Simulation summary

| compound | system | method | remark | result |
|---|---|---|---|---|
| amorphous In-Ga-Zn oxide (In:Ga:Zn = 5:1:3) | O atom (bonded to 2 In and 2 Zn; 3.24 Å from the defect) at interstitial H (charge -1; as H on metal; nearest metals Zn at 1.7 Å, In at 1.9 Å, Zn at 2.5 Å, Ga at 2.9 Å and In at 3.2 Å) | HSE06 on r2SCAN geometries | such values missed their lab check; a learned potential made the glass; usually not the lowest form at this charge | quadrupole coupling C_Q of ¹⁷O 2.97 MHz |
| (2×1)-reconstructed Si₀.₅Ge₀.₅(100) surface with every dimer atom capped by a single Cl | one impact of a neutral 25 eV Ar atom, along the surface normal, aimed 0.1 Å off the outermost atom (Cl), line of flight 0.10 Å from Cl located 2.0 Å above the top and 0.75 Å from Ge at the top, substrate at 0 K | PBEsol on r2SCAN geometries | not checked against measurements; not converged with the k-mesh; one trajectory, not a mean | lasting energy change (of the relaxed slab and whatever left it, at rest, over the untouched slab and the free projectile) 5.58 eV |